| crystal | symmetry | method | result | measured |
|---|---|---|---|---|
| TlNiF6 | P-1, no. 2 | HSE06 | maximum magnitude of the atomic-sphere moment μ(Ni) 0.87 μ_B | - |
| Co2Fe3Sn(PO4)6 | P1 | HSE06 | maximum magnitude of the atomic-sphere moment μ(Fe) 4.04 μ_B; maximum magnitude of the atomic-sphere moment μ(Co) 3.15 μ_B | - |
| NaFe(SO4)F·2H2O | P21/m, no. 11 | HSE06 | maximum magnitude of the atomic-sphere moment μ(Fe) 3.44 μ_B | - |
| CuNiF5 | Immm, no. 71 | HSE06 | maximum magnitude of the atomic-sphere moment μ(Ni) 1.71 μ_B; maximum magnitude of the atomic-sphere moment μ(Cu) 1.27 μ_B; maximum magnitude of the atomic-sphere moment μ(F) 0.11 μ_B | - |
| MoOF2 | Immm, no. 71 | HSE06 | maximum magnitude of the atomic-sphere moment μ(Mo) 1.08 μ_B; maximum magnitude of the atomic-sphere moment μ(O) 0.10 μ_B | - |
| KTi2Cl7 | P21/m | HSE06 | maximum magnitude of the atomic-sphere moment μ(Ti) 0.78 μ_B | - |
| NaPbN | P-1, no. 2 | HSE06 | maximum magnitude of the atomic-sphere moment μ(N) 0.15 μ_B | - |
| Zn2NiTeO6 | C2/c, no. 15 | HSE06 | maximum magnitude of the atomic-sphere moment μ(Ni) 1.69 μ_B | - |
| Ba4Cu3TiO9 | Pm-3n, no. 223 | HSE06 | maximum magnitude of the atomic-sphere moment μ(Cu) 0.66 μ_B | - |
| K2Ce3S6 | C2/m, no. 12 | HSE06 | maximum magnitude of the atomic-sphere moment μ(Ce) 0.98 μ_B | - |
| Ba3InHf2O9 | P-3m1, no. 164 | HSE06 | maximum magnitude of the atomic-sphere moment μ(O) 0.14 μ_B | - |
| FeSn2F11 | Ibam | HSE06 | maximum magnitude of the atomic-sphere moment μ(Fe) 4.13 μ_B | - |
| BaCa2F7 | C2/m, no. 12 | HSE06 | maximum magnitude of the atomic-sphere moment μ(F) 0.59 μ_B | - |
| Cs2UI4Br2 | P-1, no. 2 | HSE06 | maximum magnitude of the atomic-sphere moment μ(U) 1.94 μ_B | - |
| CrB2O4 | C2/c, no. 15 | HSE06 | maximum magnitude of the atomic-sphere moment μ(Cr) 3.16 μ_B | - |
| NaMgMnCl6 | C2/c, no. 15 | HSE06 | maximum magnitude of the atomic-sphere moment μ(Mn) 3.77 μ_B | - |
| BaLaNiNbO6 | P1, no. 1 | HSE06 | maximum magnitude of the atomic-sphere moment μ(Ni) 1.72 μ_B | - |
| brannerite-type manganese(II) metavanadate | C2/m, no. 12 | HSE06 | maximum magnitude of the atomic-sphere moment μ(Mn) 4.13 μ_B; maximum magnitude of the atomic-sphere moment μ(V) 0.12 μ_B | - |
| Ba3BiZr2O9 | P-3m1, no. 164 | HSE06 | maximum magnitude of the atomic-sphere moment μ(Bi) 0.15 μ_B; maximum magnitude of the atomic-sphere moment μ(O) 0.12 μ_B | - |
| lithium iron dioxide | Pna21, no. 33 | HSE06 | maximum magnitude of the atomic-sphere moment μ(Fe) 3.76 μ_B | LiFeO2 (tetragonal, I41/amd): ordered moment = 4.5 μB (for Fe, 77 K) |
| KBiCuBr6 | C2, no. 5 | HSE06 | maximum magnitude of the atomic-sphere moment μ(Cu) 0.59 μ_B | - |
| Ca2N2S | C2/c, no. 15 | HSE06 | maximum magnitude of the atomic-sphere moment μ(N) 0.30 μ_B | - |
| Ba3SrY8Cu4O20 | Pm, no. 6 | HSE06 | maximum magnitude of the atomic-sphere moment μ(Cu) 0.71 μ_B | - |
| Li2Ti2(PO4)3 | Pbcn, no. 60 | HSE06 | maximum magnitude of the atomic-sphere moment μ(Ti) 0.37 μ_B | - |
| CsCeBeSe4 | P21/m, no. 11 | HSE06 | maximum magnitude of the atomic-sphere moment μ(Ce) 0.47 μ_B | - |
| Mn2O(PO4) | Pnnm, no. 58 | HSE06 | maximum magnitude of the atomic-sphere moment μ(Mn) 4.05 μ_B | - |
| Li2AgPbF8 | Cmmm, no. 65 | HSE06 | maximum magnitude of the atomic-sphere moment μ(Ag) 0.60 μ_B; maximum magnitude of the atomic-sphere moment μ(F) 0.11 μ_B | - |
| CuMg6CoO8 | P4/mmm | HSE06 | maximum magnitude of the atomic-sphere moment μ(Co) 2.60 μ_B; maximum magnitude of the atomic-sphere moment μ(Cu) 0.77 μ_B | - |
| Na5TiCl8 | Cmmm, no. 65 | HSE06 | maximum magnitude of the atomic-sphere moment μ(Ti) 0.83 μ_B | - |
| CaNiP2O7 | P21/c, no. 14 | HSE06 | maximum magnitude of the atomic-sphere moment μ(Ni) 1.75 μ_B | - |
| BaNi(SeO3)2 | C2/c, no. 15 | HSE06 | maximum magnitude of the atomic-sphere moment μ(Ni) 1.67 μ_B | - |
| CsNa2Cu2Cl6 | P-1, no. 2 | HSE06 | maximum magnitude of the atomic-sphere moment μ(Cu) 0.37 μ_B | - |